Formula	Symmetry	Theory	Result
Yb4Mn2Sn5	C2/m	r2SCAN	shortest Mn–Sn bond length 2.74 angstrom; minimum Sn–Sn interatomic distance 2.83 angstrom; shortest Yb–Sn bond length 3.13 angstrom
YCu9In2	R-3m	r2SCAN	minimum Cu–Cu interatomic distance 2.47 angstrom; shortest Cu–In bond length 2.85 angstrom; shortest Y–Cu bond length 2.89 angstrom
ScMg2Ag	F-43m	r2SCAN	minimum Mg–Mg interatomic distance 2.96 angstrom; shortest Sc–Ag bond length 2.96 angstrom; shortest Sc–Mg bond length 2.96 angstrom
W2Co3Ir3	Pm	r2SCAN	shortest W–Ir bond length 2.58 angstrom; minimum Co–Co interatomic distance 2.59 angstrom; shortest Co–Ir bond length 2.59 angstrom
Cs2AmBr5	Pnma	r2SCAN+rVV10	shortest Am–Br bond length 2.79 angstrom; shortest Cs–Br bond length 3.56 angstrom
Zr2AuGa2	P4/mbm	r2SCAN	minimum Ga–Ga interatomic distance 2.50 angstrom; shortest Au–Ga bond length 2.58 angstrom; shortest Zr–Ga bond length 2.81 angstrom
NaAu2PSe4	I222	r2SCAN+rVV10	shortest P–Se bond length 2.24 angstrom; shortest Au–Se bond length 2.44 angstrom; shortest Na–Se bond length 2.91 angstrom
o-Fe7C3	Pnma	r2SCAN	shortest Fe–C bond length 1.93 angstrom
LaAgZn2	Cmcm	r2SCAN	minimum Zn–Zn interatomic distance 2.52 angstrom; shortest Ag–Zn bond length 2.82 angstrom; shortest La–Ag bond length 3.08 angstrom
Sc2HfGaC	P4/mmm	r2SCAN	shortest Sc–C bond length 2.22 angstrom; shortest Hf–C bond length 2.23 angstrom; shortest Hf–Ga bond length 3.14 angstrom
HfZr2Pt9	P4/mmm	r2SCAN	shortest Hf–Pt bond length 2.83 angstrom; minimum Pt–Pt interatomic distance 2.83 angstrom; shortest Zr–Pt bond length 2.84 angstrom
Hf2Mn3Ga	R-3m	r2SCAN	shortest Mn–Ga bond length 2.58 angstrom; shortest Hf–Mn bond length 3.00 angstrom